First-principles data

LaZn2GaAl in Imm2 was studied in MS2 (remark: doubtful: it includes the strain energy of another functional's geometry), where its formation enthalpy equals -0.51 eV per atom. Sc2TiGaO in P4/mmm was studied in HSE06, where its magnetic moment equals 0.32 μB/atom. Within LDA+SOC, FrNa2AsS4 in I-42m is found to have an electron effective mass m* of 0.87 m0. Within GGA-PBEsol, Si7C in I-42m (P = 2.5 GPa) is found to have a volume per atom of 16.7 Å^3/atom. RbMgCl3 in Pm-3m (biaxially strained by -1% in the (110) plane) was studied in r²SCAN, where its static εr equals 8.1. ordered SnSe0.5S1.5 in C2 was studied in HSE06 (remark: doubtful: it includes the strain energy of another functional's geometry), where its energy relative to the composition-weighted average of SnSe2 and SnS2 in their I-42d forms equals 1.489 meV per atom. Within GGA-PBEsol, LaCuTe in P-6m2 is found to have a formation enthalpy of -0.80 eV per atom. Within LDA, MgHgSn2As2P2 in C2 (remark: doubtful: the gap is so narrow that the bands may be inverted) is found to have an electron effective mass m* of 0.03 m0.